rev-vdW-DF2//r2SCAN+rVV10 predicts that tetrakis(dimethylamido)hafnium adsorbed on a full inhibitor layer of butyl(dimethylamino)dimethylsilane (bound by SiMe2(nBu)(NMe2) → SiC8H20N* + ½ H2; 1.9 per nm²), less one molecule per cell, on bare Ru(0001) surface (1.57 nm² supercell) (remark: not checked against measurements; the inhibitors move aside, over an unknown barrier) has a molecular ΔE_ads (negative for binding) of -1.76 eV.

rev-vdW-DF2//r2SCAN+rVV10 gives bis(ethylcyclopentadienyl)ruthenium adsorbed on a full inhibitor layer of bis(dimethylamino)dimethylsilane (bound by SiMe2(NMe2)2 + H* → SiC4H12N* + C2H7N; 1.9 per nm²), less one molecule per cell, on amorphous RuO2 film on Ru(0001) bearing 3.8 OH/nm² (model of the native oxide on Ru) (1.57 nm² supercell) (remark: not checked against measurements; its electronic state is in doubt; one patch of a glass that a learned potential made) a molecular ΔE_ads (negative for binding) of -0.84 eV.

r2SCAN+rVV10 gives MoO2Cl2 adsorbed on a full inhibitor layer of 1,2-ethanedithiol (bound by ethanedithiol → C2H5S2* + ½ H2; 3.4 per nm²), less one molecule per cell, on pristine TiN(100) (1.78 nm² supercell) (remark: not checked against measurements; the reference layer relaxed to a lower form) a molecular ΔE_ads (negative for binding) of -3.37 eV.

rev-vdW-DF2//r2SCAN+rVV10 predicts that HfCl4 adsorbed on a full inhibitor layer of pinacolborane (bound by HBpin + H* → BC6H12O2* + H2; 1.7 per nm²), less one molecule per cell, on a-Si3N4 with 4.3 NH2/nm² and 4.3 NH/nm² (1.16 nm² supercell) (remark: not checked against measurements; one patch of a glass that a learned potential made; the slab has a lower form) has a molecular ΔE_ads (negative for binding) of -1.79 eV.

optB88-vdW//r2SCAN+rVV10 gives tricarbonyl(2,3-dimethylbutadiene)ruthenium adsorbed on Si(100)-(2×1):NH2,H (one pair per dimer, NH2 confined to one side of the dimer row) (1.18 nm² supercell) (remark: not checked against measurements) a molecular ΔE_ads (negative for binding) of -0.77 eV.

ωB97M-V//r2SCAN+rVV10 predicts that H2 adsorbed on a full inhibitor layer of butanoic acid (bound by nPrCOOH + OH* → C4H7O2* + H2O; 0.7 per nm²) on methylated amorphous SiO2 (a model of SiOCH), with 2.8 Si-CH3 and 1.4 OH per nm² (1.45 nm² cell) (remark: r2SCAN+rVV10 missed its lab check on layers' densities and losses; one patch of a glass that a learned potential made; the slab may have a lower form) has a molecular ΔE_ads (negative for binding) of -0.11 eV.

ωB97M-V//r2SCAN+rVV10 predicts that HfCl4 adsorbed on a full inhibitor layer of benzoic acid (bound by PhCOOH + OH* → C7H5O2* + H2O; 5.0 per nm²), less one molecule per cell, on a-HfO2 slab with 6.7 surface OH per nm² (1.19 nm² supercell) (remark: not checked against measurements; one patch of a glass that a learned potential made) has a molecular ΔE_ads (negative for binding) of -0.65 eV.

r2SCAN+rVV10 predicts that (cyclopentadienyl)indium adsorbed on a full inhibitor layer of (dimethylamino)trimethylsilane (bound by SiMe3(NMe2) → SiC5H14N* + ½ H2; 2.0 per nm²) on bare Mo(110) (1.54 nm² cell) (remark: not checked against measurements; it binds more strongly between the inhibitors) has a molecular ΔE_ads (negative for binding) of -0.42 eV.

r2SCAN+rVV10 gives TiCl4 adsorbed on a full inhibitor layer of (dimethylamino)trimethylsilane (bound by SiMe3(NMe2) + H* → SiC3H9* + C2H7N; 3.4 per nm²) on a-TiO2 slab with 4.1 surface OH per nm² (1.46 nm² supercell) (remark: not checked against measurements; one patch of a glass that a learned potential made) a molecular ΔE_ads (negative for binding) of -1.14 eV.

rev-vdW-DF2//r2SCAN+rVV10 gives tetrakis(dimethylamido)hafnium adsorbed on a full inhibitor layer of aniline (bound by aniline → aniline*; 0.9 per nm²) on amorphous Al2O3 with 7.2 F per nm² (1.11 nm² cell) (remark: not checked against measurements; one patch of a glass that a learned potential made; the slab has a lower form) a molecular ΔE_ads (negative for binding) of -1.23 eV.

HSE06-D3(BJ)//r2SCAN+rVV10 gives RuO4 adsorbed on H/Ge(100)-(2×1) at one H per dimer atom (1.28 nm² supercell) (remark: not checked against measurements; an electron probably moves on adsorption; its electronic state is in doubt) a molecular ΔE_ads (negative for binding) of -0.54 eV.

r2SCAN+rVV10 gives triisobutylaluminium adsorbed on bare Cu(111) surface (1.48 nm² supercell) a molecular ΔE_ads (negative for binding) of -1.83 eV.

r2SCAN+rVV10 gives HfCl4 adsorbed on a full inhibitor layer of bis(dimethylamino)dimethylsilane (bound by SiMe2(NMe2)2 + H* → SiC4H12N* + C2H7N; 2.0 per nm²) on amorphous MoO3 with 4.1 OH per nm² (a model of molybdenum's native oxide) (1.46 nm² cell) (remark: not checked against measurements; one patch of a glass that a learned potential made) a molecular ΔE_ads (negative for binding) of -1.15 eV.

optB88-vdW//r2SCAN+rVV10 gives MoCl5 adsorbed on a full inhibitor layer of (dimethylamino)trimethylsilane (bound by SiMe3(NMe2) → SiC5H14N* + ½ H2; 2.0 per nm²), less one molecule per cell, on bare Rh(111) surface (0.99 nm² supercell) (remark: not checked against measurements; its electronic state is in doubt; r2SCAN+rVV10's magnetism here may be an artefact) a molecular ΔE_ads (negative for binding) of -3.78 eV.

ωB97M-V//r2SCAN+rVV10 predicts that H2 adsorbed on amorphous WO3 with 4.1 OH per nm² (a model of tungsten's native oxide), carrying the product of O-H* + Ru(cymene)(chd) → O-Ru(chd)(cymene·H)* (1.46 nm² supercell) (remark: not checked against measurements; one patch of a glass that a learned potential made) has a molecular ΔE_ads (negative for binding) of -0.07 eV.

optB88-vdW//r2SCAN+rVV10 predicts that HfCl4 adsorbed on a full inhibitor layer of aniline (bound by aniline → C6H6N* + ½ H2; 3.5 per nm²) on W(110) with a (2×1) overlayer of 0.5 ML O in threefold hollow sites (1.70 nm² supercell) (remark: not checked against measurements) has a molecular ΔE_ads (negative for binding) of -0.49 eV.

optB88-vdW//r2SCAN+rVV10 predicts that MoO2Cl2 adsorbed on a full inhibitor layer of aniline (bound by aniline + OH* → C6H6N* + H2O; 3.3 per nm²), less one molecule per cell, on hydroxylated (0001) surface of hexagonal La2O3 with 10.0 OH groups per nm² (1.20 nm² supercell) (remark: not checked against measurements; includes a rearrangement of the surface; the slab has a lower form; the surface has many forms, and lower ones may exist) has a molecular ΔE_ads (negative for binding) of -1.64 eV.

optB88-vdW//r2SCAN+rVV10 predicts that HfCl4 adsorbed on distorted bare cubic TaN(100) surface (1.54 nm² supercell) (remark: not checked against measurements; its electronic state is in doubt; the ideal slab's distortion is peculiar to this cell) has a molecular ΔE_ads (negative for binding) of -3.67 eV.